Computed values

With r²SCAN+rVV10, we obtain for GeSb4Po7 (P-3m1) a theoretical density of 8.36 g/cm³, an atomisation energy per atom of 2.71 eV atom⁻¹ and a total DOS at the Fermi energy of 0.01 per eV per atom.